With PET-OMat-S+D3(BJ) (machine-learned potential), we obtain for rock-salt zinc monosulfide a total energy with respect to the P63mc structure (form 1) of 250.8 meV atom⁻¹.
With DFT-PBEsol, we obtain for 4H-carborundum (starting from P63mc structure 2) (remark: doubtful: it includes the strain energy of another functional's geometry) a total energy with respect to the P63mc structure (form 1) of -0.20 meV atom⁻¹.